Calculated properties

formula	symmetry	case	functional	remark	result
In adatom on a free-standing GaS monolayer containing a single top-layer S vacancy	-	-	rev-vdW-DF2 on r2SCAN+rVV10 geometries	the same calculation in r2SCAN+rVV10 missed its lab check	binding energy at the most stable site, relative to the free atom (positive = bound) 1.77 eV; transition-state energy for penetration relative to the free atom 0.77 eV; energy at the most stable site relative to an adatom on the pristine sheet -0.85 eV; energy at the through-sheet saddle point with respect to an adatom on the defect-free sheet 1.69 eV
the reaction AlCpCl2* → AlCpCl* + Cl* on Al-terminated γ-TiAl(110)	-	-	RPBE//rev-vdW-DF2	-	barrier height from the adsorbed reactant to the transition state 0.11 eV; saddle-point energy with respect to the gaseous reactant -0.71 eV
amorphous indium zinc oxide with an atomic In:Zn ratio of 1:3	-	metal atom (of those within 4 Å) whose 1s level changes most at an O vacancy (charge +2)	r2SCAN	such values missed their lab check; a learned potential made the glass; some sites include a lasting rearrangement of the glass	average absolute value of e²qQ/h (C_Q) for ⁶⁷Zn at 15 such sites occupied by zinc 37.4 MHz; minimum magnitude of the ⁶⁷Zn quadrupolar coupling constant C_Q over 15 sites where that atom is Zn 14.5 MHz; highest absolute value of C_Q(⁶⁷Zn) across 15 Zn-occupied sites 57.3 MHz; 1σ width of the distribution of zinc-67 quadrupolar coupling (C_Q) magnitudes over 15 Zn sites 16.5 MHz; size of the quadrupole coupling C_Q of ⁶⁷Zn (mean over the 7 sites where it's bonded to 3 O) 53.5 MHz; size of the quadrupole coupling C_Q of ⁶⁷Zn (mean over the 8 sites where it's bonded to 4 O) 23.2 MHz
anatase TiO2	-	migration of the Na interstitial, path: the lowest for long-range travel, charge +1	PBEsol	not checked against measurements	migration energy barrier 0.53 eV; migration volume (positive if pressure raises the barrier) 3.3 Å3; strain derivative of the migration barrier for biaxial strain in the (001) plane (tensile positive) 48 meV/%; (∂E_m/∂ε)_min over orientations, uniaxial stress along [100], tension positive -74 meV/%; (∂E_m/∂ε)_max over orientations, uniaxial stress along [100], tension positive 114 meV/%
gas-phase dissociation GaMe2(CH2Ph) → GaMe(CH2Ph) + CH3	-	-	ωB97M-V//ωB97X-D3(BJ)	not checked against measurements	bond dissociation energy (BDE) at 0 K 3.20 eV
single gas-phase pair of neutral O and Mo atoms	-	lowest electronic state found, relative to the separated-atom limit	scalar-relativistic PBE0	not checked against measurements	V(r = 0.45 Å) 922.2 eV; V(r = 0.5 Å) 685.3 eV; V(r = 0.6 Å) 385.6 eV; V(r = 0.7 Å) 213.1 eV; V(r = 0.8 Å) 117.0 eV; V(r = 0.9 Å) 63.88 eV
BP	F-43m, #216	1/2[1-10](110) slip	r2SCAN	-	magnitude of the slip vector 3.208 Å
monoclinic ZrO2	-	O self-interstitial (O_i), charge 0, on the O site with 3 Zr at 2.05 to 2.16 Å, atom: Zr with 8 O at 2.09 to 2.31 Å, 2.2 Å from the defect	r2SCAN	-	ground-state Bader charge of Zr 2.65 e; change in Zr Bader charge relative to the perfect crystal -0.01 e
clean Si-Co-Si trilayer-terminated CoSi2(111)	-	Si atom (in C6H18N3Si; bonded to 3 N, and to Co of the surface) of reacted SiH(NMe2)3 (split into C6H18N3Si (on Co and Si) and H (on Co)), surface coverage 0.91 nm⁻²	r2SCAN ΔSCF on r2SCAN+rVV10 geometries	its lab check passed, but had no case like this; other products may be lower	Fermi-referenced Si 2p3/2 XPS binding energy calibrated to a single measured peak 101.35 eV; Si 2p3/2 core-level shift with respect to the substrate line 1.96 eV; Si 2p3/2 XPS shift due to initial-state effects, measured from the substrate's own peak 1.23 eV; final-state contribution to the Si 2p3/2 core-level shift relative to the substrate peak 0.73 eV
Si	-	C-H pair (C_i–H_i), charge 0, C1 symmetry, local vibrational mode: the highest of 7, mainly a stretch of C-H	RPBE at r2SCAN's lattice	-	ω_harm (64-site cell, 1 k-point) 2889 cm⁻¹
the aqueous cleavage of the Si-H bond of Si(SiH3)(NH2)(OH)-H (a cluster model of silicon with nitrogen) by HF	-	3 further explicit waters, etchant at 1 mol/L, associative path	ωB97M-V/SMD//B3LYP-D4	this method missed its lab check	electronic energy ΔE of the prereaction complex referenced to the free reactants -50.7 kJ/mol; electronic energy of the first transition state relative to the separated reactants (Si-F forms and Si-O forms) -24.4 kJ/mol; adduct-intermediate electronic energy measured from the reactants at infinite separation -64.7 kJ/mol; electronic energy of the second transition state relative to the separated reactants (Si-H breaks and 3 H transfers) -0.1 kJ/mol; E_el(product complex) − E_el(separated reactants) -171.0 kJ/mol
monoclinic HfO2	-	Cr substituting for Hf (CrHf), charge -2, spin 2, about C1 symmetry, nucleus: O with 3 Hf at 2.06 to 2.15 Å, 2.71 Å from the atom with the most spin	r2SCAN on HSE06 geometries	the sign means little, as η is near 1	¹⁷O quadrupolar coupling constant C_Q -0.74 MHz
alpha-Al2O3	-	C-N pair (CO–NO), charge +2, spin 1/2, about C1 symmetry, nucleus: Al with 5 O at 1.86 to 2.00 Å and 1 N at 1.96 Å, 2.86 Å from the atom with the most spin	r2SCAN on HSE06 geometries	the isotropic part lacks core polarization	²⁷Al isotropic hyperfine coupling constant 29.3 MHz; b(²⁷Al) = (A_∥ − A_iso)/2 2.31 MHz
splitting of HCOOH* into HCO* and OH* on the (110) face of molybdenum with preadsorbed bromine at 5.3 × 10¹⁴ cm⁻²	-	simulation cell of 1.12 nm² in the surface plane	RPBE//rev-vdW-DF2	the layer rearranges into a higher form than its reference, and a lower one may exist	reverse activation energy relative to the separately adsorbed products 1.50 eV; ΔE_TS relative to the clean surface (gas-phase reference for both) 0.93 eV
AlH2I adsorbate on Al3Ti(110), Al-terminated	-	-	rev-vdW-DF2	this method missed its lab check on binding energies	harmonic Gibbs free energy of adsorption at 10 Pa and 200 °C -0.72 eV; harmonic Gibbs free energy of adsorption at 10 Pa and 300 °C -0.45 eV; harmonic Gibbs free energy of adsorption at 10 Pa and 400 °C -0.18 eV
clean (100) surface of TiN	-	bis(ethylcyclopentadienyl)ruthenium adsorbed on a full inhibitor layer of 3-hexyne (bound by hexyne → C6H9* + ½ H2; 2.8 per nm²), less one molecule per cell,, lateral cell area: 1.78 nm²	r2SCAN+rVV10	not checked against measurements; its electronic state is in doubt	non-dissociative adsorption energy (negative if bound) -1.06 eV
rock salt ZnO with Sc on 4.17% of the cation sites and compensating vacancies on 2.08% of the cation sites	-	stress-free, one quasi-random Zn45Sc2O48 cell	PBEsol	the same calculation in r2SCAN+rVV10 missed its lab check	total energy relative to the wurtzite structure 170.0 meV per formula unit
Hf	P63/mmc	N migration by the interstitial mechanism, in the fastest direction, nearly isotropic, under 1 bar each of NH3 and H2, as if the solution stayed dilute and no compound formed	r2SCAN+rVV10 + harmonic transition-state theory on rescaled r2SCAN geometries and vibrations	the same calculation in r2SCAN missed its lab check on diffusivities; beyond the dilute limit, so only a formal value	common logarithm of the permeability coefficient in atoms per metre per second at 100 °C 36.4; common logarithm of the permeability coefficient in atoms per metre per second at 400 °C 30.8; common logarithm of the permeability coefficient in atoms per metre per second at 800 °C 28.5
gaseous SiCl(OEt)	-	name: chloro(ethoxo)silicon	ωB97M-V without VV10//ωB97X-D3(BJ)	not checked against measurements	mean static electronic polarizability ⟨α⟩ 10.8 Å3
attack of OH⁻, accompanied by N(CH3)4⁺, that cleaves the Si–O bond of SiF3-OSi(OH)3 (a molecular model of SiO2) in water	-	extra explicit H2O: 3, etchant: 1 mol/L, preassociated, mechanism: associative	r2SCAN-D4/SMD//B3LYP-D4	this method missed its lab check	Gibbs energy of the third reaction intermediate (adduct) minus the summed Gibbs energies of the individual reactants at 25 °C -40.7 kJ/mol; ΔG(separated reactants → product complex) at 25 °C -87.9 kJ/mol
AlN	-	P substituting for Al (PAl), charge -3, spin 1/2, about C1 symmetry, nucleus: Al with 4 N at 1.86 to 1.92 Å and 1 P at 2.55 Å, 2.55 Å from the atom with the most spin	r2SCAN on HSE06 geometries	this charge is never the stable one; rough, as it's sensitive to the k-mesh; the isotropic part lacks core polarization	²⁷Al isotropic hyperfine coupling constant -6.96 MHz; b(²⁷Al) = (A_∥ − A_iso)/2 1.15 MHz
ZnSe	-	C substituting for Se (CSe)	HSE06	-	FWHM at 300 K of the luminescence from hole capture by a centre of charge -2 0.35 eV
WSi2	I4/mmm, #139	vacancy-mediated migration of Al, substitutional on the Si site, paired with a Si vacancy, chemical potentials limited by the elemental phases or spontaneous vacancy formation, competing compounds neglected	PBEsol on r2SCAN geometries	the same calculation in r2SCAN missed its lab check; may not be converged with the cell's size; diffusion in real samples may be far faster	Q with thermal equilibrium vacancies (W-rich limit) 2.44 eV; Q with thermal equilibrium vacancies (Si-rich limit) 3.11 eV
amorphous In-Ga-Zn-O (In:Ga:Zn = 1:2:1)	-	In atom (bonded to 6 O; 3.93 Å from the defect) at interstitial H (charge -1; as H on metal; nearest metals Ga at 1.6 Å, Ga at 2.4 Å, Ga at 2.7 Å, Ga at 2.8 Å and Zn at 3.4 Å)	r2SCAN	such values missed their lab check, which had only other elements; a learned potential made the glass; usually not the lowest form at this charge	¹¹⁵In C_Q 134 MHz; η_Q 0.83